spinel zinc manganite, ion: Li, by: interstitial, directions: 1 by HSE06 (on a learned potential's structures, which DFT didn't relax again where its forces were small, with any size correction from that potential's own relaxations, and in HSE06's lattice) => migration barrier for interstitial Li along the easiest path, by HSE06 0.053 eV